{"formula": "Al4TeS8", "sg": "F-43m", "case": "(311) surface", "xc": "r²SCAN", "surface energy [J/m²]": 0.1}
{"formula": "CoZn", "sg": "P4/mmm, No. 123", "case": "(201) face", "xc": "r²SCAN", "work function [eV]": 4.3}
{"formula": "Ta₈MoGa₂Sn", "sg": "P4₂/mmc, No. 131", "xc": "r²SCAN", "shear modulus [GPa]": 56, "Young's modulus [GPa]": 154}
{"formula": "Ba₃Cr₂O₈", "sg": "C2/c, No. 15", "xc": "r2SCAN+U", "shear modulus [GPa]": 34, "Young's modulus [GPa]": 90}
{"formula": "TlEu₆Ag₃Te₁₄", "sg": "P6₃/mcm, No. 193", "xc": "r2SCAN+rVV10", "density [g/cm³]": 7.19, "energy above competing phases [meV/atom]": 43, "cohesive energy [eV/atom]": 3.57}
{"formula": "Ta₂CuZn₃", "sg": "P6₃/mmc, No. 194", "xc": "r²SCAN", "volume [Å³ per atom]": 14}
{"formula": "Na₄F", "sg": "R3̄m, No. 166", "xc": "r2SCAN with the coupling to phonons", "Sommerfeld coefficient γ in r2SCAN [mJ/(mol K²)]": 3.65}
{"formula": "PtAuTe₄", "sg": "P2/m, No. 10", "xc": "r2SCAN+rVV10", "bulk modulus [GPa]": 47}